First-principles data

r2SCAN+rVV10 gives the band of the C-H stretch of CH3 bonded to N (the higher in wavenumber of 2 such; 2 modes per cell) at the reacting site after the step SiMe3(NMe2) → SiMe3* + NMe2* on bare p(2x2) Ge(100) slab with buckled Ge–Ge dimers (computational cell 1.3 nm² in area) (remark: the product may have lower forms) a d_avg of the bonds involved in the stretching mode of 1.098 Å and an interatomic force constant along the bond axis, from the Cartesian Hessian of 28.2 eV/Å².
optB86b-vdW on r2SCAN geometries predicts that vacancy-mediated Fe diffusion in hafnium nitride (HfN) (Fm-3m) (on the N sublattice, in a pair with one N vacancy) (remark: not checked against measurements; activation energies built on it missed their lab check) has a migration barrier in all three dimensions of 2.74 eV and an energy of the highest solute–vacancy exchange transition state above the lowest-energy solute–vacancy pair of 2.42 eV.
one-shot HSE06 on r2SCAN+rVV10 orbitals and geometries predicts that a slab model of the antipolar orthorhombic Pbca Hf₀.₅Zr₀.₅O₂ (001) surface (free-standing, 6 cation layers) (orientation referred to a 10.0 × 5.2 × 5.1 Å cell, alternate Hf and Zr planes, clean slab, 2 La replacing Hf and 1 O vacancy per 53 Å² lateral cell, dopants in the second cation plane) (remark: the same calculation in r2SCAN+rVV10 missed its lab check; the doped film is only metastable with the dopants in the middle) has an energy change on moving La from the middle of the film to the given site (negative if favorable) of -0.776 eV per La.
r2SCAN gives diffusion of the pair of substitutional Zr and a vacancy on Al sites along the Σ3 (112)[1-10] symmetric tilt grain boundary in L12 Al3Sc (remark: not checked against measurements) an E_seg relative to the same defect in bulk Al₃Sc (negative = bound) of -2.51 eV.